Calculations on Be on Si's site next to F on C's site in 4H-SiC (space group P63mc) (4H polytype, charge 0, spin 1/2, on the hexagonal site of Si and the quasi-cubic site of C, about C1 symmetry, nucleus: C with 4 Si at 1.88 to 1.89 Å, 4.6 Å from the atom with the most spin) with r2SCAN on HSE06 geometries (remark: this charge is never the stable one) yield a net unpaired spin inside the atomic Voronoi polyhedron of 0.015 electrons. Calculations on an O atom (bonded to 1 Ga and 2 Zn; to 1 Ga and 3 Zn without the defect; 2.51 Å from the defect) at an O vacancy (charge +2; the missing O was bonded to 1 In, 1 Ga and 1 Zn; nearest metals Zn at 2.7 Å, Zn at 2.7 Å, Ga at 2.8 Å, In at 3.1 Å and Ga at 3.6 Å) in amorphous In-Ga-Zn oxide (In:Ga:Zn = 2:1:2) with r²SCAN (remark: such values missed their lab check; a learned potential made the glass; includes a lasting rearrangement of the glass; the sign means little, as η is near 1) yield a ¹⁷O quadrupolar coupling constant C_Q of 5.15 MHz and an EFG asymmetry parameter η of 0.91. With RPBE on rescaled r2SCAN geometries, we obtain for iodine at an interstitial site in platinum (Pt) (space group Fm-3m) (another low site, I next to 6 Pt, 1.97 Å from the nearest ideal Pt site) (remark: not checked against measurements; run without spin, though r2SCAN would give the crystal moments; the small cell strains the interstitial, raising its energy) an energy relative to r2SCAN's most stable site (I next to 9 Pt, host Pt displaced off the lattice sites), without zero-point energy of 0.06 eV. Calculations on the ligand transfer F* + AlCl(CH3)2 → Cl* + AlF(CH3)2, which hands Cl to a top Hf atom (originally bonded to 6 F; already with 1 Cl in place of as many F) on HfF<sub>4</sub> surface with (100) orientation (1.52 nm² cell) with r2SCAN+rVV10 (remark: not checked against measurements) yield an adsorption energy before reaction (negative if bound) of -1.84 eV, a reaction energy at infinite separation of both reactants and products of 0.32 eV, a ΔE from separated reactants to adsorbed products, prior to desorption of -1.36 eV and a reaction energy of the product desorption step of 1.67 eV. Calculations on the nitrogen–germanium complex (N<sub>O</sub>–Ge<sub>Y</sub>) in cubic yttrium oxide (space group Ia-3) (charge +3, spin 1/2, on the Y site with 6 O at a mean 2.28 Å, about C1 symmetry, nucleus: Ge with 4 O at 1.85 to 1.94 Å and 1 N at 1.90 Å, part of the defect, 1.9 Å from the atom with the most spin) with r2SCAN on HSE06 geometries yield a ⁷³Ge quadrupolar coupling constant of -10.6 MHz and a net unpaired spin inside the atomic Voronoi polyhedron of -0.007 electrons. Calculations on Be on Ga's site next to Ca on Ga's site in beta-Ga2O3 (space group C2/m) (charge 0, on the Ga site with 4 O at 1.84 to 1.87 Å and the Ga site with 6 O at 1.94 to 2.08 Å, atom: O with 1 O at 1.51 Å, 1 Be at 1.72 Å, 1 Ga at 2.16 Å and 1 Ca at 2.40 Å, 1.7 Å from the defect) with r2SCAN ΔSCF (remark: such values missed their lab check) yield an O 1s initial-state CLS vs. the equivalent site in defect-free bulk of 2.01 eV. Calculations on F on O's site next to Sc on Hf's site in HfO2 (space group Pca21) (charge +1, spin 1/2, on the O site with 3 Hf at a mean 2.10 Å, about C1 symmetry, nucleus: F with 1 Sc at 2.15 Å, 2 Hf at 2.24 to 2.26 Å and 1 O at 2.47 Å, part of the defect, 2.96 Å from the atom with the most spin) with HSE (remark: a lower, rearranged state exists; the electron may be partly the host's own; in a test radical the isotropic part was over 25% off the all-electron value) yield a ¹⁹F isotropic hyperfine interaction A<sub>iso</sub> of -2.35 MHz and a ¹⁹F axial hyperfine parameter (A∥ − a<sub>iso</sub>)/2 of 1.90 MHz. Calculations on the reaction BH2OC(CH3)(CHC(CH3)(O))* → acac* + BH2* on Mo(321) (acac: acetylacetonate) with harmonic transition-state theory on r2SCAN+rVV10//rev-vdW-DF2 (remark: the same calculation in rev-vdW-DF2 missed its lab check on barriers; a lower, chelated state may have been missed) yield a log10 of the forward rate constant in s⁻¹ at 200 °C of 8.0, a log10 of the forward rate constant in s⁻¹ at 300 °C of 8.9 and a log10 of the forward rate constant in s⁻¹ at 400 °C of 9.5. Calculations on a free-standing graphene sheet with one F atom on it and a V<sub>6</sub> pore (one missing hexagon) whose 6 edge atoms are replaced by O (at the transition state for passing through) with r2SCAN+rVV10 (remark: an electronic state is unsure; within the noise) yield a fixed-sheet ν̃_harm of the 3rd highest guest mode of 55 cm⁻¹. With r2SCAN ΔSCF on HSE06 geometries, we obtain for an O atom (bonded to 4 Hf at 2.06 to 2.44 Å; 4.1 Å from the defect's centre; 2.8 Å into the amorphous HfO2 from the interface) at interstitial O (charge -2; 0.3 Å into the amorphous SiO2 from the interface) in a stack of bilayer of a-HfO<sub>2</sub> on top of a-SiO<sub>2</sub> (remark: atoms' shifts narrowly missed their lab check; one small model of the interface; includes a wider rearrangement of the stack; atoms move off their sites) a change in the same atom's O 1s binding energy on introducing the defect of 0.06 eV. With r2SCAN+rVV10, we obtain for the band of the O-H stretch of hydrogen-bonded OH bonded to Ge (the higher in wavenumber of 2 such; one mode per cell) at the reacting site before the step Ge-O-H* + HfCl4 → Ge-O-HfCl3* + HCl (earlier: GeCl4 binds at O-H and loses Cl as HCl, then H2O replaces the grafted group's Cl with OH, releasing HCl (three times)) on OH-terminated α-cristobalite SiO<sub>2</sub>(101) with 4.9 single Si-OH groups per nm² (1.6 nm² cell) (remark: such values missed their lab check in r2SCAN+rVV10) a vibrational frequency in the harmonic approximation of 3511 cm⁻¹ and a harmonic frequency with H replaced by D of 2559 cm⁻¹. Calculations on an N atom (bonded to 3 Si at 1.79 to 1.82 Å; 2.4 Å from the defect's centre; 5.0 Å into the amorphous Si3N4 from the interface at the Ga face (0001) of GaN) at an N vacancy (charge -1; 3.7 Å into the amorphous Si3N4 from the interface at the Ga face (0001) of GaN) in a stack of Si3N4 on the polar faces of GaN with PBEsol ΔSCF on HSE06 geometries (remark: atoms' shifts narrowly missed their lab check; one small model of the interface; includes a wider rearrangement of the stack; atoms move off their sites; a lower structure may be missing) yield a change in the same atom's N 1s binding energy on introducing the defect of -0.30 eV, an initial-state contribution to the N 1s core-level shift relative to the same atom without the defect of -0.04 eV and a final-state relaxation contribution to the N 1s BE shift vs. the same atom with no defect of -0.26 eV.